Computed values

r2SCAN meta-GGA gives Zr2Ta2NbNi (space group C2/m) an average Ni-site bond length (6 nearest neighbors) of 2.690 Å.

r2SCAN meta-GGA gives wolframite nickel tungsten oxide an average Ni-site bond length (6 nearest neighbors) of 2.047 Å.

r2SCAN meta-GGA predicts that Pb2NiWO6 (space group C2/m) has an average Ni-site bond length (6 nearest neighbors) of 2.073 Å.